Computed values

When Al on Si's site next to Au on Si's site in diamond cubic Si [Fd-3m] (charge +1, spin 1/2, about Cs symmetry, nucleus: Au with 3 Si at 2.42 to 2.45 Å and 1 Al at 2.56 Å, part of the defect, 2.42 Å from the atom with the most spin) is calculated with HSE06 hybrid DFT, the Voronoi spin population of the atom is 0.148 electrons, the atomic s spin population ρs (PAW sphere) is -0.004 electrons, the p-orbital spin population in the atom's PAW sphere is 0.081 electrons and the d-orbital spin population in the atom's PAW sphere is 0.021 electrons.
We ran r2SCAN on HSE06 geometries on the point defect W(i) in 4H-SiC [P63mc, no. 186] (4H polytype, charge +1, spin 1/2, about C3v symmetry, nucleus: Si with 4 C at 1.88 to 1.89 Å, 3.67 Å from the atom with the most spin, mean of 3 alike) and found that its Voronoi spin population of the atom is 0.006 electrons.